DFT results

Compound, Symmetry, System, Method, Remark, Transition level (+/-) above E_v [eV], Transition level (+/-) below E_c [eV]
Sc2GeSe4, Fd-3m, interstitial H, r2SCAN+rVV10 with HSE06 band edges, further charges may be stable, 0.09, 1.16